Calculated properties

Formula  Symmetry  Theory  Result
KNaMoO2F4  P4/nmm  r²SCAN  dE_g/dP -6.9 meV/GPa; theoretical band-gap deformation potential dE_g/d ln V 0.23 eV; theoretical dE_g^dir/d ln V 0.21 eV; hydrostatic bulk modulus 32.8 GPa
Sr4As3  No. 55  r2SCAN+rVV10  dE_g/dP -45.3 meV/GPa; theoretical band-gap deformation potential dE_g/d ln V 1.73 eV; theoretical dE_g^dir/d ln V 1.26 eV; hydrostatic bulk modulus 38.2 GPa
Sb2O(SO4)2  No. 92  r²SCAN  dE_g/dP -11.6 meV/GPa; theoretical band-gap deformation potential dE_g/d ln V 0.20 eV; theoretical dE_g^dir/d ln V -0.72 eV; hydrostatic bulk modulus 17.0 GPa
CaZn3V4O12  No. 2  r2SCAN+U  dE_g/dP -7.7 meV/GPa; theoretical band-gap deformation potential dE_g/d ln V 1.67 eV; theoretical dE_g^dir/d ln V 1.41 eV; fractional change in magnetic moment per fractional change in volume 0.51; hydrostatic bulk modulus 218 GPa
AlTiNbO6  No. 102  r²SCAN  dE_g/dP 1.3 meV/GPa; theoretical band-gap deformation potential dE_g/d ln V -0.29 eV; theoretical dE_g^dir/d ln V -0.29 eV; hydrostatic bulk modulus 230 GPa
C20H20MnN2O8  No. 2  r2SCAN+rVV10  dE_g/dP -128 meV/GPa; theoretical band-gap deformation potential dE_g/d ln V 2.48 eV; theoretical dE_g^dir/d ln V 2.39 eV; fractional change in magnetic moment per fractional change in volume 0.00; hydrostatic bulk modulus 19.4 GPa
Ag4CoF7  No. 2  r2SCAN+U  dE_g/dP -99.0 meV/GPa; theoretical band-gap deformation potential dE_g/d ln V 4.13 eV; theoretical dE_g^dir/d ln V 4.04 eV; fractional change in magnetic moment per fractional change in volume 0.14; hydrostatic bulk modulus 41.7 GPa
CoPtSbO6  No. 102  r2SCAN+U  dE_g/dP 7.7 meV/GPa; theoretical band-gap deformation potential dE_g/d ln V -1.76 eV; theoretical dE_g^dir/d ln V -1.78 eV; fractional change in magnetic moment per fractional change in volume 0.02; hydrostatic bulk modulus 227 GPa